DFT results

the reaction CH2CHNCH* → CHCHNCH* + H* on Al-terminated NiAl(100)
functional: rev-vdW-DF2
C–H distance in the transition state, breaking bond: 1.55 Å
TS imaginary mode frequency with a frozen slab (absolute value): 1059 cm^-1
q_Bader(ads) at the TS: -3.16 e
change in forward activation energy on including zero-point energy: -0.23 eV

bare Ge(100), with buckled dimers (p(2×2)), N atom (in C6H18HfN3; bonded to 2 C, and to Ge of the surface) of the adsorbed product of the step Hf(NMe2)3* → Hf(NMe2)2* + NMe2* (earlier: Hf(NMe2)4 dissociates at its bond to NMe2), coverage 0.78 per nm²
functional: r²SCAN+rVV10
remark: the product may have lower forms
length of the shortest nitrogen–carbon bond: 1.40 Å
longest N-C bond distance: 1.45 Å
nitrogen–germanium bond distance to the surface: 1.91 Å
vertical offset Δz from the highest non-H atom of the pre-adsorption surface: 1.2 Å

rocksalt-structured GaN with 8.33% of its cation sites taken by Li and 16.7% by Zr, stress-free, Ga36Zr8Li4N48 SQS supercell, one configuration
functional: HSE06 on r²SCAN+rVV10 geometries
remark: the same calculation in r2SCAN+rVV10 missed its lab check
ΔE relative to wurtzite: 521.6 meV per formula unit

ordered AlSb0.125As0.875 [F-43m], chromium incorporated on the aluminum sublattice, ordered alloy, 16e site, 3 As + 1 Sb neighbours at a mean 2.49 Å
functional: DD-RSH-CAM
remark: this charge state isn't settled
minimum Cr–As interatomic distance in charge state +1: 2.49 Å
off-center distance of the Cr dopant, charge state +1: 0.17 Å
minimum Cr–As interatomic distance in charge state 0: 2.50 Å
off-center distance of the Cr dopant, charge state 0: 0.20 Å
minimum Cr–As interatomic distance in charge state -1: 2.53 Å
off-center distance of the Cr dopant, charge state -1: 0.19 Å

SiO2 on Si(001) (model 3), Si vacancy (charge -2; 3.4 Å into the Si from the interface; nearest its centre are Si at 0.8 Å, Si at 2.1 Å and Si at 2.2 Å) in a stack
functional: PBEsol on HSE06 geometries
remark: atoms' shifts narrowly missed their lab check; one small model of the interface
change in initial-state Si 2p binding energy caused by the defect at one atom 0.8 Å from its centre: -0.04 eV
change in initial-state Si 2p binding energy caused by the defect at one atom 2.1 Å from its centre: -0.82 eV
change in initial-state Si 2p binding energy caused by the defect at one atom 2.2 Å from its centre: -0.43 eV
change in initial-state Si 2p binding energy caused by the defect at one atom 2.3 Å from its centre: -0.78 eV
change in initial-state Si 2p binding energy caused by the defect at one atom 3.0 Å from its centre: -0.40 eV
change in initial-state Si 2p binding energy caused by the defect at one atom 3.4 Å from its centre: -0.80 eV

non-crystalline In-Zn oxide of metal composition In:Zn = 5:1, In atom (bonded to 5 O; 2.83 Å from the defect) at interstitial H (charge +1; as a hydroxyl; nearest metals Zn at 2.4 Å, In at 2.6 Å, Zn at 2.7 Å, In at 2.7 Å and In at 2.8 Å)
functional: HSE06 on r²SCAN geometries
remark: such values missed their lab check, which had only other elements; a learned potential made the glass
¹¹⁵In quadrupole coupling C_Q (eQV_zz/h): 315 MHz

excess Rh atom in non-crystalline In2O3, EF halfway between the valence and conduction band edges
functional: r²SCAN+rVV10 on r²SCAN geometries
remark: not checked against measurements; a learned potential made the glass; charge or spin leaves the guest in some cells
stable charge state q: 3 e

Sr/Hf co-doped CaTiO3 perovskite (6 Sr replacing Ca and 6 Hf replacing Ti per 8 f.u.), SQS, no configurational averaging, zero stress, space group: P1
functional: DD-PBE0 on r²SCAN+rVV10 geometries
remark: not checked against measurements
calculated bandgap: 5.09 eV

TS3 (aq.) of Ge-Si bond hydrolysis in cluster GeH(SiH3)(OH)-SiH3 modelling SiGe, water attack assisted by H3PO4, 3 further explicit waters, etchant at 1 mol/L, direct path with no adduct; at this point: 2 H transfers
functional: ωB97M-V/SMD//B3LYP-D4
IAO-derived charge of the germanium center: 0.98 e
q_IAO(leaving Si): -0.27 e

Si40O70 model of amorphous SiOₓ with x = 1.75, reaction Si-O + HBr → Si-Br + H-O of one molecule with one Si-O bond, scission of a representative 1.62 Å bond, with 4 O around the attacked silicon and 2 Si subtending 127° at the leaving oxygen
functional: PBE0-D3(BJ) on r²SCAN+rVV10 geometries
remark: not checked against measurements; the glass is a bond-switching model
relative energy ΔE of the reactant complex (free gas + empty glass = 0): -0.17 eV

α-AlF3 [R-3c], manganese incorporated on the aluminum sublattice
functional: DD-RSH-CAM
remark: this charge state isn't settled
minimum Mn–F interatomic distance in charge state +4: 1.69 Å
off-center distance of the Mn dopant, charge state +4: 0.20 Å
minimum Mn–F interatomic distance in charge state +2: 1.76 Å
off-center distance of the Mn dopant, charge state +2: 0.01 Å
minimum Mn–F interatomic distance in charge state +1: 1.76 Å
off-center distance of the Mn dopant, charge state +1: 0.00 Å

amorphous Si2N2O with 1.7 NH2, 3.4 OH and 3.4 NH per nm², etch step (*O)2Si(OH)2 + H2O(g) → (*O)Si(OH)3 + *OH (H2O breaking the Si-O back bond, with a neighbouring group of the surface as the proton's relay; once the site has reacted with 1 H2O), at the Si that starts bonded to O at 1.60, O at 1.63, O at 1.63 and O at 1.63 Å, whose 1.63 Å bond breaks, 1.18 nm² cell
functional: HSE06-D3(BJ)//r²SCAN+rVV10
remark: one patch of a glass that a learned potential made; one site of one small amorphous model; the surface is metastable, as it has a lower form
calculated Eg of the thin slab before reaction, surface states included: 5.28 eV
position of the slab's highest filled level prior to reaction, with the vacuum level set to zero: -6.56 eV
lowest unoccupied orbital energy of the initial slab on the absolute vacuum scale: -1.28 eV

HCOOH on the dmpd-covered Ru(10-15) surface (1.2 dmpd nm⁻²), 1.69 nm² cell, dmpd: 2,4-dimethylpentadienyl
functional: rev-vdW-DF2
remark: this method missed its lab check on clean surfaces
adsorption energy (negative values indicate binding): -1.23 eV

two-Si-coordinated N dangling bond with extra H near the interface of Si3N4 and the polar faces of Al0.25Ga0.75N, depth 3.4 Å in a-Si3N4 from interface 2 with the N face (000-1) of Al0.25Ga0.75N
functional: HISS
remark: one site in one model; a lower structure may be missing; not checked against measurements
H binding energy relative to the gas-phase atom (positive when bound, EF midway between the VBM and CBM of Al0.25Ga0.75N): 4.51 eV
H binding energy Eb (free-atom reference, positive if bound, EF at the Al0.25Ga0.75N CBM): 2.28 eV

Si on Ga's site with added H near the interface of Si3N4 on the polar faces of GaN, 0.8 Å deep in GaN, interface 1, Ga-face (0001) GaN/Si3N4
functional: r2SCAN
remark: one site in one model; not checked against measurements
H trapping energy relative to the H interstitial 4.9 Å into GaN (positive = bound), EF = EC of GaN: 1.61 eV

F/GaAs(110) with 8.9 F atoms nm⁻² adsorbed on the originally clean surface, removal of one surface atom as GaF2(g), cell area 1.35 nm²
functional: RPBE//r²SCAN+rVV10
remark: not checked against measurements; a rebuilt layer, which a real surface needn't reach; an upper bound
energy of removal at the most favourable site found, using surface ligands where any are needed: 2.51 eV